At the r2SCAN level, rhombohedral BaSeF6 (10-10) (R-3m, No. 166) (F-terminated, with 2 F and BaSe beneath) shows a surface energy per unit area of 0.16 J m-2. At the r2SCAN level, a neutral S-site vacancy (VS) in orthorhombic Pd3S (Cmcm, No. 63) (S-rich conditions) shows a formation energy before relaxation of 3.41 eV and a change in net magnetic moment of 0.0 Bohr magnetons. According to r²SCAN with HSE06 band edges, an O-site vacancy (VO) in triclinic Y3BiO7 (P-1, No. 2) (Wyckoff 2i, x = 0.45, y = 0.36, z = 0.66, at equilibrium with the decomposition phases) (remark: further charges may be stable) has a defect formation energy E^f for a mid-gap Fermi level of 0.64 eV. At the r2SCAN level, the (10-10) surface of ZrFe6P4 (P-6m2) (ending in 2 P over Fe) shows a work function Φ of 4.87 eV.